Simulation summary

When the separation of the isolated, weakly bound cluster anion GeF₄(OH₂)⁻ into GeF₃(OH₂) and F⁻ is calculated with ωB97M-V//ωB97X-D3(BJ) (remark: not checked against measurements), the dissociation energy at 0 K is 3.47 eV.

When outward diffusion of H at the Si-terminated tetragonal WSi2(112) surface (1.2 H atoms/nm², from its most stable site up to 2.15 Å deep to that on the surface, no tunneling) is calculated with RPBE + harmonic transition-state theory on rescaled rev-vdW-DF2 geometries and vibrations (remark: not checked against measurements), the lg(k/s⁻¹) at 200 °C is 7.8, the lg(k/s⁻¹) at 300 °C is 8.8 and the lg(k/s⁻¹) at 400 °C is 9.5.